{"formula": "gaseous WBr3⁻", "case": "quintet, anion of: tungsten tribromide", "xc": "ωB97X-D3(BJ)", "smallest tungsten–bromine internuclear separation (central atom to ligand) [Å]": 2.496, "center-to-ligand d_max(W–Br) [Å]": 2.507, "smallest bromine–tungsten–bromine angle [°]": 94, "maximum Br-W-Br angle [°]": 133}